Simulation summary

When a surface Zr atom (bonded to 6 O, and to Cl of the adsorbate; 1.3 Å below the adsorbate-free surface's top heavy atom; one of 2 alike) beside reacted SiH3Cl (split into SiH3 (on O) and Cl (on Zr)) on bare monoclinic ZrO2(-111) (coverage 0.75 per nm²) is calculated with PBEsol ΔSCF on r²SCAN+rVV10 geometries (remark: its lab check passed, but had no case like this; other products may be lower; less sure for a transition metal in a compound), the Zr 3d5/2 binding energy shift relative to the substrate peak is 0.05 eV.